First-principles data

crystal; system; functional; result
third transition state in the aqueous cleavage of the Ge-N bond of Ge(OH)3-NHGe(OH)3 (a cluster model of the oxidised surface of a nitride of Ge) by F⁻; "3 further explicit waters, etchant at 1 mol/L, associative path; at this point: H transfer"; ωB97M-V/SMD//B3LYP-D4; "WBI(Ge–N_leaving) 0.40; intrinsic atomic orbital partial charge on the central germanium atom 1.71 e; IAO-derived partial atomic charge on the N being displaced -0.90 e"
fourth transition state in the aqueous cleavage of the Ge-N bond of Ge(OH)3-NH2 (a cluster model of the oxidised surface of a nitride of Ge) by H2O2 (keeping its O-O bond); "3 further explicit waters, etchant at 1 mol/L, associative path; at this point: Ge-O breaks"; ωB97M-V/SMD//B3LYP-D4; "WBI(Ge–N_leaving) 0.47; intrinsic atomic orbital partial charge on the central germanium atom 1.67 e; IAO-derived partial atomic charge on the N being displaced -0.74 e"
the third intermediate in the aqueous cleavage of the Ge-N bond of Ge(OH)3-NH2 (a cluster model of the oxidised surface of a nitride of Ge) by OH⁻; "3 further explicit waters, etchant at 1 mol/L, associative path; at this point: adduct"; ωB97M-V/SMD//B3LYP-D4; "WBI(Ge–N_leaving) 0.38; intrinsic atomic orbital partial charge on the central germanium atom 1.66 e; IAO-derived partial atomic charge on the N being displaced -0.75 e"
intermediate in the aqueous cleavage of the Ge-N bond of Ge(OH)3-NH2 (a cluster model of the oxidised surface of a nitride of Ge) by HF with H3O⁺; "3 further explicit waters, etchant at 1 mol/L, its parts already together, associative path; at this point: adduct"; ωB97M-V/SMD//B3LYP-D4; "WBI(Ge–N_leaving) 0.49; intrinsic atomic orbital partial charge on the central germanium atom 1.76 e; IAO-derived partial atomic charge on the N being displaced -0.75 e; Ge–F Wiberg index for the newly created bond 0.48"
first transition state in the aqueous cleavage of the Ge-N bond of Ge(OH)3-NH2 (a cluster model of the oxidised surface of a nitride of Ge) by HF2⁻; "3 further explicit waters, etchant at 1 mol/L, associative path; at this point: Ge-F forms"; ωB97M-V/SMD//B3LYP-D4; "WBI(Ge–N_leaving) 0.55; intrinsic atomic orbital partial charge on the central germanium atom 1.74 e; IAO-derived partial atomic charge on the N being displaced -0.75 e; Wiberg bond order (WBO) of the forming germanium–fluorine bond 0.09"
second transition state in the aqueous cleavage of the Ge-N bond of Ge(OH)3-NHGe(OH)3 (a cluster model of the oxidised surface of a nitride of Ge) by water; "3 further explicit waters, in pure water, associative path; at this point: 2 H transfers"; ωB97M-V/SMD//B3LYP-D4; "WBI(Ge–N_leaving) 0.55; intrinsic atomic orbital partial charge on the central germanium atom 1.72 e; IAO-derived partial atomic charge on the N being displaced -0.89 e"
first transition state in the aqueous cleavage of the Ge-N bond of Ge(OH)3-NHGe(OH)3 (a cluster model of the oxidised surface of a nitride of Ge) by OH⁻; "3 further explicit waters, etchant at 1 mol/L, associative path; at this point: Ge-O forms and H transfer"; ωB97M-V/SMD//B3LYP-D4; "WBI(Ge–N_leaving) 0.79; intrinsic atomic orbital partial charge on the central germanium atom 1.67 e; IAO-derived partial atomic charge on the N being displaced -1.11 e; Wiberg bond order (WBO) of the forming germanium–oxygen bond 0.39"
intermediate in the aqueous cleavage of the Ge-N bond of Ge(OH)3-NH2 (a cluster model of the oxidised surface of a nitride of Ge) by HF; "3 further explicit waters, etchant at 1 mol/L, associative path; at this point: adduct"; ωB97M-V/SMD//B3LYP-D4; "WBI(Ge–N_leaving) 0.49; intrinsic atomic orbital partial charge on the central germanium atom 1.76 e; IAO-derived partial atomic charge on the N being displaced -0.76 e; Ge–F Wiberg index for the newly created bond 0.49"